Calculated properties

PbSb (Fm-3m) was studied in optB86b-vdW, where its density equals 8.64 g cm⁻³ and its electronic density of states at the Fermi level N(EF) equals 0.671 per eV per atom.
Within r2SCAN, Pd3O4 (Pm-3n) is found to have a density of 7.39 g cm⁻³, an E_hull (compound itself excluded from the hull) of 87 meV atom⁻¹, a cohesive energy of the solid of 3.83 eV/atom and an electronic density of states at the Fermi level N(EF) of 0.83 per eV per atom.
Within r2SCAN, Ca2InRh2 (P4/mbm) is found to have a density of 6.19 g cm⁻³, a cohesive energy of the solid of 4.04 eV/atom and an electronic density of states at the Fermi level N(EF) of 0.32 per eV per atom.
Ni3Sb4Th3 (I-43d) was studied in r2SCAN, where its density equals 10.15 g cm⁻³, its E_hull (compound itself excluded from the hull) equals -184 meV atom⁻¹ and its cohesive energy of the solid equals 5.20 eV/atom.